DFT results

* Cr2B2O5 in Cmmm: r2SCAN+U magnetic moment per atom 0.0 μB/atom
* TiOF<sub>2</sub> in P-6m2: r²SCAN magnetic moment per atom 0.0 μB/atom